Task: estimate the r²SCAN result for Sc2SbS (013) (Pnma) (remark: on (013), next to Sc).
Answer: energy of NH3's fragments side by side in r2SCAN -1.48 eV

Q: What does r²SCAN give for ZrNiGe2 (P4/nmm) (remark: the magnetic order is undecided)?
A: The largest atomic moment is 0.50 μB, the magnetisation is 0.11 T, the size of the spin polarisation at Fermi level is 13 % and the lead of parallel spins over the best other order is 0.6 meV per magnetic atom.